Calculated properties

Within HISS, a Mg atom occupying a Si lattice site complexed with a P atom occupying a Si lattice site (MgSi–PSi) in alpha-quartz SiO2 (P3221) (net spin moment: 1 μB for charge 0, 0 μB for charge -1) (remark: such values missed their lab check) is found to have a relaxation energy (charge 0, from the geometry of charge -1) of 1.33 eV, a Huang Rhys factor (charge 0, from the geometry of charge -1) of 32, an effective phonon energy (charge 0, along the 0/-1 configuration coordinate) of 35 meV, a relaxation energy (charge -1, from the geometry of charge 0) of 1.69 eV, a Huang Rhys factor (charge -1, from the geometry of charge 0) of 35 and an effective phonon energy (charge -1, along the 0/-1 configuration coordinate) of 42 meV.

Al on a lattice site complexed with In on a lattice site (AlSi–InSi) in Si (net spin moment: 0 μB for charge 0, 1 μB for charge -1) was studied in r2SCAN (remark: such values missed their lab check), where its relaxation energy (charge 0, from the geometry of charge -1) equals 0.13 eV, its Huang Rhys factor (charge 0, from the geometry of charge -1) equals 6.2, its effective phonon energy (charge 0, along the 0/-1 configuration coordinate) equals 20 meV, its relaxation energy (charge -1, from the geometry of charge 0) equals 0.17 eV, its Huang Rhys factor (charge -1, from the geometry of charge 0) equals 6.6 and its effective phonon energy (charge -1, along the 0/-1 configuration coordinate) equals 26 meV.